Calculated properties

r2SCAN+rVV10 gives the etch step *GaF + HF(g) → *GaF-F + H (on 1 N) (HF splitting its H-F bond) on GaN(0001) with three F for every four top Ga atoms (bonded neighbors of one Ga in the initial state: F (1.77 Å), N (1.95 Å), N (1.97 Å), N (1.97 Å), lateral cell area 1.05 nm²) (remark: the polar slab has an unscreened field) a bond length of the newly formed Ga–F bond in the product state of 1.78 Å.